DFT results

When Co2ZnSi (#187) is calculated with r2SCAN meta-GGA, the bulk modulus is 170 GPa.
We ran r2SCAN meta-GGA on Co13Ga3 (#38) and found that its formation energy is -0.02 eV/atom.
When a (100)-oriented surface of Hf5Zn4 (#139) is calculated with r2SCAN meta-GGA, the work function is 3.96 eV.
When In2MoO5 (#15) is calculated with r²SCAN+U, the volume is 12.1 Å³/atom.
We ran PBEsol+DMFT at 600 K with a fixed double counting on Zr3V2CrAs3 (I4/mmm) (double counting: fixed, bands: pbesol, kelvin: 600) and found that its magnetic ions' share of the states at the poorer edge of the gap by DMFT, taken as 0 if there is no gap or a wide band sets it is 0.00 %.
We ran r²SCAN+rVV10 on Pb2OI2 (#12) and found that its volume is 33.7 Å³/atom.
We ran r2SCAN meta-GGA on Ba3YN3 (#62) and found that its volume is 23.0 Å³/atom.
We ran r2SCAN meta-GGA on LaCmAu2 (#57) and found that its volume is 26.4 Å³/atom.